DFT results

amorphous In-Ga-Zn oxide (In:Ga:Zn = 2:3:1), O atom (bonded to 3 Ga; to 2 Ga and 1 Zn without the defect; 3.79 Å from the defect) at an O vacancy holding two H (charge 0; as two H on metals; the missing O was bonded to 1 In and 2 Ga; nearest metals In at 1.9 Å, Ga at 2.0 Å, Ga at 2.5 Å, Ga at 3.2 Å and Ga at 3.6 Å) by r2SCAN (remark: such values missed their lab check; a learned potential made the glass; includes a lasting rearrangement of the glass; the sign means little, as η is near 1) → ¹⁷O quadrupole coupling C_Q (eQV_zz/h) -3.78 MHz, quadrupolar asymmetry 0.97
amorphous In-Zn oxide (In:Zn = 1:5), O atom (bonded to 2 In and 2 Zn; 2.67 Å from the defect) at an O vacancy holding one H (charge -1; as H on metal; the missing O was bonded to 2 In and 2 Zn; nearest metals Zn at 1.8 Å, Zn at 2.0 Å, In at 2.3 Å, In at 2.7 Å and Zn at 3.4 Å) by r2SCAN (remark: such values missed their lab check; a learned potential made the glass; it may ionize in a larger cell; metals trap two of the electrons, and in HSE06 such forms are almost never as stable as charge +1; the sign means little, as η is near 1) → ¹⁷O quadrupole coupling C_Q (eQV_zz/h) -2.09 MHz, quadrupolar asymmetry 0.92
amorphous indium gallium zinc oxide with an atomic ratio of In:Ga:Zn = 2:1:3, O atom (bonded to 1 In, 1 Ga and 2 Zn at 1.91 to 2.21 Å), sample 3, generated by quenching, no defect introduced by HSE06 on r2SCAN geometries (remark: such values missed their lab check; a learned potential made the glass) → ¹⁷O quadrupole coupling C_Q (eQV_zz/h) 5.30 MHz
amorphous indium-gallium oxide (2:1 In:Ga), O atom (bonded to 2 In and 1 Ga; 3.07 Å from the defect) at interstitial H (charge -1; as a hydroxyl; nearest metals In at 2.5 Å, Ga at 2.7 Å, In at 2.8 Å, In at 2.8 Å and Ga at 2.9 Å) by r2SCAN (remark: such values missed their lab check; a learned potential made the glass; it may ionize in a larger cell; metals trap two of the electrons, and in HSE06 such forms are almost never as stable as charge +1; includes a lasting rearrangement of the glass) → ¹⁷O quadrupole coupling C_Q (eQV_zz/h) 4.90 MHz, quadrupolar asymmetry 0.85
amorphous indium-zinc oxide (1:1 In:Zn), O atom (bonded to 2 In and 2 Zn; 3.10 Å from the defect) at an O vacancy holding one H (charge +1; as H on metal; the missing O was bonded to 2 In and 2 Zn; nearest metals Zn at 1.9 Å, In at 2.1 Å, In at 2.2 Å, Zn at 2.3 Å and Zn at 3.0 Å) by r2SCAN (remark: such values missed their lab check; a learned potential made the glass) → ¹⁷O quadrupole coupling C_Q (eQV_zz/h) 1.79 MHz, quadrupolar asymmetry 0.74
amorphous indium gallium zinc oxide with an atomic ratio of In:Ga:Zn = 3:1:1, O atom (bonded to 3 In at 2.01 to 2.19 Å), sample 8, generated by quenching, no defect introduced by HSE06 on r2SCAN geometries (remark: such values missed their lab check; a learned potential made the glass) → ¹⁷O quadrupole coupling C_Q (eQV_zz/h) 6.57 MHz
amorphous indium gallium zinc oxide with an atomic ratio of In:Ga:Zn = 10:1:1, O atom (bonded to 4 In; 3.11 Å from the defect) at interstitial H (charge -1; as H on metal; nearest metals In at 1.8 Å, In at 2.6 Å, In at 2.9 Å, In at 3.0 Å and In at 3.1 Å) by r2SCAN (remark: such values missed their lab check; a learned potential made the glass; the structure isn't a minimum in HSE06; usually not the lowest form at this charge) → ¹⁷O quadrupole coupling C_Q (eQV_zz/h) -2.20 MHz, quadrupolar asymmetry 0.57
amorphous indium-gallium oxide (1:1 In:Ga), O atom (bonded to 2 In and 1 Ga; 2.29 Å from the defect) at an O vacancy holding two H (charge +2; as one H on metal and a hydroxyl; the missing O was bonded to 3 Ga; nearest metals Ga at 1.9 Å, Ga at 2.0 Å, Ga at 2.4 Å, In at 3.3 Å and Ga at 3.3 Å) by r2SCAN (remark: such values missed their lab check; a learned potential made the glass) → ¹⁷O quadrupole coupling C_Q (eQV_zz/h) -3.57 MHz, quadrupolar asymmetry 0.78